- Au2Pd (Immm): r2SCAN cell volume per atom 16.6 Å³/atom
- SrSi4O9 (P21): PBE0 cell volume per atom 14.2 Å³/atom
- Al8NNa7O15Sr (P1): r2SCAN cell volume per atom 12.6 Å³/atom
- Cu5S3 (C2/m): PBEsol cell volume per atom 15.4 Å³/atom
- Nd3O16Pa4Sm (P-4m2): r2SCAN cell volume per atom 13.6 Å³/atom
- La4Rh2Au (I-42d): r2SCAN+rVV10 cell volume per atom 26.7 Å³/atom
- Li15Mg3N7 (P3m1): r2SCAN cell volume per atom 10.5 Å³/atom
- NbW2Se2S3Cl (R3m): r2SCAN+rVV10 cell volume per atom 19.3 Å³/atom
- As6H6N2Pt3 (P2_1/c): rev-vdW-DF2 cell volume per atom 13.5 Å³/atom
- AlAs3In2Se6Zn6 (Imm2): r2SCAN cell volume per atom 24.1 Å³/atom
- BiN7Si4 (F-43m): r2SCAN cell volume per atom 11.9 Å³/atom
- NaSrPd4Si4 (P4mm): r2SCAN cell volume per atom 17.8 Å³/atom
- Mn2Fe2BSbAs (P4/m): r2SCAN cell volume per atom 13.5 Å³/atom
- NaNi34Zn23GaGe5 (Amm2): r2SCAN cell volume per atom 11.7 Å³/atom
- B2Be2O5 (C2): HSE06 cell volume per atom 6.8 Å³/atom
- BaCdOTe (R3m): HSE06+D3 cell volume per atom 27.0 Å³/atom